First-principles data

| compound | system | theory | remark | result |
|---|---|---|---|---|
| NEtMe2 adsorbed on bare Cu(111) | adsorbed without dissociation, 1.14/nm² | r²SCAN+rVV10 | this method missed its lab check | adsorption energy (negative if bound) -1.03 eV |
| a-SiO$_{2}$ (4.1 Si-CH$_{3}$/nm²) | RuO4 adsorbed, simulation cell cross-section 1.45 nm² | r²SCAN+rVV10 | a lower, reacted state exists; one patch of a glass that a learned potential made; the slab may have a lower form | change in the cell's dipole moment on adsorption (positive if its positive end points outward) -0.06 e Å; zero-point correction to the adsorption energy 0.02 eV; harmonic entropy of adsorption (250 °C, 1 bar) -138 J/(mol K) |
| alpha-Al$_{2}$O$_{3}$ | B substitutional on Al (B$_\text{Al}$) | DD-RSH-CAM | - | emission width at 300 K (electron capture at charge +1) 0.90 eV |
| clean W(110) | ordered monolayer of the carboxylic acid C12H24O2 (R-COOH → RCOO* + ½ H2, R = undecyl), Γ = 4.72 molecules nm⁻², 1/cell | optB88-vdW on rev-vdW-DF2 geometries | not checked against measurements | reaction energy per molecule (from the uncoated surface and the gas, negative if favourable) -3.47 eV |